DFT results

According to HSE06 on r²SCAN geometries, cubic In₂O₃ (space group Ia-3) in which Br replaces 2.08% of the O atoms (9.5×10²⁰ cm⁻³) (periodic charge-neutral doping, pristine r2SCAN lattice constants, SOC not included) (remark: this method missed its lab check) has a Moss–Burstein shift from rigid-band filling of the pure host to the same electron concentration of 1.213 eV, a rigid-band conductivity effective mass of the pure host at the same free-electron density of 0.375 m_e and an unscreened plasma energy of the undoped host in the rigid-band approximation at the same electron concentration of 1.87 eV.

At the TASK on r²SCAN geometries level, ZnSe (F-43m) with Br on 1.56% of the Se sites (3.4×10²⁰ cm⁻³) (periodic array of neutral dopants, at the undoped r2SCAN lattice, no spin-orbit coupling) (remark: the same calculation in HSE06 missed its lab check) shows a Moss–Burstein shift from rigid-band filling of the pure host to the same electron concentration of 0.845 eV, a rigid-band conductivity effective mass of the pure host at the same free-electron density of 0.321 m_e and an unscreened plasma energy of the undoped host in the rigid-band approximation at the same electron concentration of 1.22 eV.

According to r2SCAN, R3m-phase InGaZnO₄ doped on the Zn site at Re/(Re + Zn) = 11.1 at.% (1.4×10²¹ Re atoms/cm³) (Ga/Zn layered crystal (distinct Ga and Zn layers), neutral dopant superlattice, pristine r2SCAN lattice constants, dopant site symmetry 1, without spin-orbit coupling) (remark: the same calculation in HSE06 missed its lab check; another form is close in energy, and other methods may prefer it) has a Moss–Burstein shift from rigid-band filling of the pure host to the same electron concentration of 1.350 eV, a rigid-band conductivity effective mass of the pure host at the same free-electron density of 0.467 m_e and an unscreened plasma energy of the undoped host in the rigid-band approximation at the same electron concentration of 2.01 eV.

According to r2SCAN, wurtzite-structure CdSe (P6₃mc) with an In concentration of 1.1×10²¹ cm⁻³, i.e. 6.25% of the Cd replaced (ordered neutral dopants, r2SCAN+rVV10 lattice parameters of the pristine host, spin-orbit coupling neglected) (remark: the same calculation in HSE06 missed its lab check) has a Moss–Burstein shift from rigid-band filling of the pure host to the same electron concentration of 1.556 eV, a rigid-band conductivity effective mass of the pure host at the same free-electron density of 0.470 m_e and an unscreened plasma energy of the undoped host in the rigid-band approximation at the same electron concentration of 1.80 eV.